Calculated properties

## amorphous phase of GeO2, one Ar atom, at one cell's lowest site, centred 3.15 Å from the nearest atom of the undisturbed glass, closest contact Ar to O 3.17 Å
PBE0-D3(BJ) on r2SCAN+rVV10 geometries results
remark: not checked against measurements; a learned potential made the glass
solution energy (from the free gas, negative if bound): -0.21 eV

## HBr on β-Si3N4(0001) with 6.0 Si-H and 6.0 NH per nm², coverage 0.67 per nm², reacted: split into Br (unbound) and H (on N), 1 Br-H bond opened
ωB97M-V//r2SCAN+rVV10 results
remark: not checked against measurements; other products may be lower
reactive adsorption energy from the gas (negative if exothermic): -0.59 eV

## protolytic elimination of HCl from Zr(CH3O)Cl3 + CH3OH to form Zr(CH3O)2Cl2 in the gas phase
transition-state theory with Eckart tunneling on ωB97M-V//ωB97X-D3(BJ) results
remark: this method missed its lab check on rates
log10 of the reaction probability per collision (100 °C, high-pressure limit): -5.7
log10 of the reaction probability per collision (200 °C, high-pressure limit): -5.6
log10 of the reaction probability per collision (300 °C, high-pressure limit): -5.4
log10 of the reaction probability per collision (400 °C, high-pressure limit): -5.3

## bare tetragonal SrTiO3(001), TiO2-ended, ordered monolayer of the thiol C6H6S (R-SH → RS* + H*, R = phenyl, H* on a surface anion), 2.2 molecules per nm², 2 per cell
r2SCAN+rVV10 on rev-vdW-DF2 geometries results
remark: this kind of calculation missed its lab check; such changes were mostly too negative
change in work function on coating (the step in the vacuum level, with no band bending): 0.51 eV